Simulation summary

## Mn1 Zr5 (#123)
r2SCAN results
Curie Weiss temperature: 1110 K

## Ba3 F10 Hf1 (#63), Al_Hf, in the growth limit that most favours this defect
r²SCAN with HSE06 band edges results
remark: further charges may be stable
formation energy with Fermi level at valence band top (charge 0): 0.60 eV
formation energy with Fermi level at valence band top (charge -1): 4.00 eV

## Al9 Pt3 Sr2 (#63)
r2SCAN results
field gradient's asymmetry (Sr): 0.34

## Au1 Co2 Mn1 N1 (#123)
r2SCAN results
field gradient's asymmetry (Co): 0.29

## Ba1 Ga1 Sr1 (#12)
r2SCAN results
quadrupole coupling size (Sr): 10.3 MHz
highest NQR line (Sr): 1.68 MHz
field gradient Vzz (Ga): -2.10 ×10²¹ V/m²
field gradient's asymmetry (Ga): 0.13
quadrupole coupling size (Ga): 8.70 MHz
highest NQR line (Ga): 4.36 MHz

## Ca2 Ir2 Mg1 (#15)
r2SCAN results
Curie temperature: 62 K
spin wave stiffness: 777 meV Å²
exchange stiffness: 1.4 pJ/m

## Ag3 F12 K1 Na4 (#204)
r2SCAN results
Curie temperature: 1.1 K
spin wave stiffness: 6.1 meV Å²
exchange stiffness: 0.02 pJ/m

## X2-Y2SiO5, O_i, in the growth limit that most favours this defect
r²SCAN with HSE06 band edges results
formation energy with Fermi level at valence band top (charge +2): -0.02 eV

## CeIrGe (Pnma)
r2SCAN results
field gradient Vzz (Ir): 28.1 ×10²¹ V/m²
field gradient's asymmetry (Ir): 0.15
quadrupole coupling size (Ir): 555 MHz
highest NQR line (Ir): 278 MHz
field gradient Vzz (Ge): 7.79 ×10²¹ V/m²

## Ba1 O4 U1 (#57)
r2SCAN results
hole polaron mass: 9.6 m_e

## LaIrAuGe2 (P4/nmm)
r2SCAN results
quadrupole coupling size (Ir): 30.9 MHz
highest NQR line (Ir): 15.4 MHz
field gradient Vzz (Au): -5.54 ×10²¹ V/m²
field gradient's asymmetry (Au): 0.00
quadrupole coupling size (Au): 73.2 MHz
highest NQR line (Au): 36.6 MHz

## Co2 Sn1 Y2 (#65)
r²SCAN+SOC results
orbital moments (spins along a, Sn): -0.003 μB
orbital moments (spins along c, Sn): -0.003 μB

## BiMg2O2(PO4) (Pnma), V on Mg's site, site 4c at 0.41 0.25 0.8
r²SCAN with HSE06 band edges results
transition level above valence band (+3/+2): 1.49 eV
transition level below conduction band (+3/+2): 3.60 eV
transition level above valence band (+2/+1): 2.17 eV
transition level below conduction band (+2/+1): 2.91 eV
transition level above valence band (+1/0): 3.35 eV
transition level below conduction band (+1/0): 1.73 eV

## PbS(110) (Fm-3m) deposited on LaAlO3(110) (Pm-3m)
r²SCAN+rVV10 with HSE06 band edges results
remark: this method missed its lab check
conduction offset (film less substrate): -2.36 eV

## Li5 O4 Tl1 (#137), Tl_Li, 8f site at (0.12, 0.88, 0.25), most favorable growth conditions for the defect
r²SCAN with HSE06 band edges results
remark: further charges may be stable
formation energy with Fermi level at valence band top (charge +1): -0.69 eV

## NaAlF5 (C2/c)
r²SCAN shifted to the HSE06 gap results
refractive index at 589 nm: 0.50

## Al4 Zr5 (#193), neutral V_Zr, 4d (1/3, 2/3, z) with z = 0, Zr-rich chemical potentials
r2SCAN results
remark: ends as Al on Zr's site, 4.9 Å from a vacancy of Al
formation energy: 1.7 eV

## As1 Ga1, Ca_Ga, in the growth limit that most favours this defect
r²SCAN with HSE06 band edges results
formation energy with Fermi level at valence band top (charge -1): 2.74 eV

## Rh2S3 (Pbcn)
r2SCAN results
electron polaron mass: 1.2 m_e

## Zr6CuBi2 (P-62m), neutral Bi vacancy, Bi-rich
r2SCAN results
remark: ends as Cu on Bi's site, 4.9 Å from a vacancy of Cu
formation energy: 3.3 eV

## Ca1 Hf1 O7 Ti2 (#2), Ti_Hf, 2i site at (0.5, 0.76, 0.97), under the growth conditions most favorable for the defect
r²SCAN with HSE06 band edges results
formation energy with Fermi level in mid gap: 0.26 eV

## B-Ta2O5 (C2/c), Mg on Ta's site
HSE06 results
transition level above valence band (+2/+1): 0.92 eV
transition level below conduction band (+2/+1): 3.79 eV
transition level above valence band (+1/0): 1.38 eV
transition level below conduction band (+1/0): 3.32 eV
transition level above valence band (-2/-3): 1.57 eV
transition level below conduction band (-2/-3): 3.14 eV

## Bi2S3(100) (Pnma) deposited on BaSrTi2O6(100) (I4mm) [perovskite (110)]
r²SCAN+rVV10 with HSE06 band edges results
conduction offset (film less substrate): -0.65 eV

## Cu1 Sb1 Se3 Sn1 (#11), hole transport
HSE06+SOC results
highest power factor over relaxation time (with a coefficient of at least 100 microvolt per K, 600 K): 34 ×10¹⁰ W/(m K² s)

## N4 Sr4 Zr1 (#2)
r²SCAN+SOC results
remark: The undoped crystal's own electrons and holes change the coefficient by 10 μV/K or more up to 10¹⁸ per cm³ at 900 K, and the second set's often at heavier doping and lower temperature too. Those values hang on the gap, and on giving electrons and holes the same relaxation time. r2SCAN usually makes a gap too narrow. HSE06 gives these bands a gap of 1.76 eV
undoped Seebeck coefficient (600 K): -854 μV/K

## Cr2FeIr6 (Fmmm)
r2SCAN results
field gradient's asymmetry (Fe): 0.07

## Mn1 Se4 Sr1 Y1 (#11)
r²SCAN+rVV10 shifted to the HSE06 gap results
refractive index at 589 nm: 2.33

## tetragonal PbTiO3, Fe_i
r²SCAN with HSE06 band edges results
remark: further charges may be stable
transition level above valence band (+4/+3): 0.36 eV

## Fe1 Ni1 P1 (#129)
r²SCAN+SOC results
orbital moments (spins along c, Fe): 0.044 μB
orbital moments (spins along a, Fe): 0.035 μB

## B1 In1 Ir1 Rh2 (#123), 193Ir Mössbauer spectrum
r2SCAN results
quadrupole splitting (Ir): -3.58 mm/s
field gradient Vzz (Ir): -23.2 ×10²¹ V/m²
field gradient's asymmetry (Ir): 0.00

## film of amorphous Si0.6P0.4O2.2 on ML WS2
r²SCAN with hybrid band edges results
remark: a learned potential made the glass; this method failed its lab check
electron barrier: 2.291 eV

## Be1 Cd4 Se5 (#82)
r²SCAN+rVV10 results
rms displacement along one axis at 298 K (Cd): 0.136 Å
rms displacement along one axis at 298 K (Be): 0.115 Å
rms displacement along one axis at 298 K (Se): 0.114 Å